monoclinic HfO2 in P21/c, N on O's site next to a vacancy of O, on the O site with 3 Hf neighbours at a mean 2.08 Å and the O site with 3 Hf neighbours at a mean 2.08 Å, net spin 0 μB at charge +3 and 1 μB at charge +2, in a metastable form at charge +2 by DFT (r2SCAN) (remark: one charge is never the lowest (negative U); such values missed their lab check) -> structural relaxation energy of the q = +3 state from the atomic positions of the q = +2 state 1.16 eV, mean number of phonons emitted (Huang–Rhys factor) on relaxing in charge state +3 from the charge +2 geometry 40, effective phonon energy ħΩ in charge state +3, along the +3/+2 configuration coordinate 24 meV, structural relaxation energy of the q = +2 state from the atomic positions of the q = +3 state 1.10 eV, mean number of phonons emitted (Huang–Rhys factor) on relaxing in charge state +2 from the charge +3 geometry 37, effective phonon energy ħΩ in charge state +2, along the +3/+2 configuration coordinate 24 meV
SiH₂Cl₂* → SiHCl₂* + H* over Si-terminated Mo₃Si(110) in the presence of 3.0 CO per nm², 1.35 nm² surface supercell by rev-vdW-DF2 (remark: this method missed its lab check on clean surfaces' barriers; an adsorbed state may be short-lived; it may split as it lands; the top lies below the separated reactants or products) -> Ea from the adsorbed reactant 0.12 eV
amorphous mixed oxide of indium, gallium and zinc in the atomic proportions 1:4:1, Ga atom (bonded to 5 O; 3.11 Å from the defect) at interstitial H (charge +1; as a hydroxyl; nearest metals Ga at 2.5 Å, Ga at 2.6 Å, Ga at 2.6 Å, Ga at 3.1 Å and Ga at 3.2 Å) by HSE06 on r2SCAN geometries (remark: such values missed their lab check; a learned potential made the glass; the sign means little, as η is near 1) -> ⁷¹Ga quadrupolar coupling constant C_Q 11.0 MHz
aqueous cleavage of the Sn-O bond of Sn(CH3)2(OH)-OSn(OH)2CH3 (a cluster model of a tin-oxo resist) by acid hydrolysis with H3O⁺, 3 additional explicit water molecules, 1 M etchant, hydrolysis by LC-ωPBE-D3(BJ)/SMD//B3LYP-D4 (remark: this method missed its lab check; includes the metal's uptake of water; the metal may hold too few waters; forms with a further bridge, which can be much lower, were left out) -> Gibbs free energy of the reactant complex relative to the separated reactants at 25 °C -27.7 kJ mol⁻¹, G(product complex) − G(separated reactants) at 25 °C -20.0 kJ mol⁻¹
rutile germania, Mn substituting for Ge (Mn_{Ge}), M_tot = 3 μ_B at q = 0, M_tot = 4 μ_B at q = -1 by r2SCAN + one-dimensional multiphonon theory with HSE06 coupling (remark: a lower electronic state was found; other routes probably dominate; such values missed their lab check badly, and real capture can be far faster) -> direct nonradiative multiphonon hole capture cross section at T = 300 K, initial charge state -1 3.6e-23 cm²
reaction WH2Cp2(g) + 5 HCHO(g) → W(s) + 5 C2H2(g) + 5 CO(g) + 6 H2(g) by optB88-vdW//rev-vdW-DF2 (remark: this method missed its lab check, putting depositions too far uphill) -> electronic energy of reaction 11.84 eV, reaction Gibbs energy at 200 °C with all gaseous species at partial pressures of 1 bar 3.56 eV, reaction Gibbs energy at 300 °C with all gaseous species at partial pressures of 1 bar 2.12 eV, reaction Gibbs energy at 400 °C with all gaseous species at partial pressures of 1 bar 0.65 eV
wurtzite Al₀.₆₇Sc₀.₃₃N(0001) capacitor with short-circuited Al(111) electrodes, 8 cation planes thick, ordered alloy with zigzag chains of the rarer cation, fcc Al strained to fit the film, abrupt single-domain model, polarized from bottom to top, with one N vacancy in the layer of cation plane 3 from the bottom, one per 55 Å², neutral cell, planes counted from the interface that the polarization points away from by r2SCAN+rVV10 (remark: not checked against measurements; an electrode reconstructed) -> avg. cation Bader charge, cation plane no. 1 2.21 e, avg. cation Bader charge, cation plane no. 2 2.22 e, avg. cation Bader charge, cation plane no. 3 1.98 e, avg. cation Bader charge, cation plane no. 4 2.22 e, avg. cation Bader charge, cation plane no. 5 2.23 e, avg. cation Bader charge, cation plane no. 6 2.22 e
amorphous mixed oxide of indium, gallium and zinc in the atomic proportions 1:2:1, O atom (bonded to 3 Ga; 3.82 Å from the defect) at interstitial H (charge +1; as a hydroxyl; nearest metals Ga at 2.5 Å, Ga at 2.5 Å, Zn at 2.9 Å, In at 3.0 Å and In at 4.0 Å) by HSE06 on r2SCAN geometries (remark: such values missed their lab check; a learned potential made the glass; includes a lasting rearrangement of the glass) -> ¹⁷O QCC (C_Q) 5.93 MHz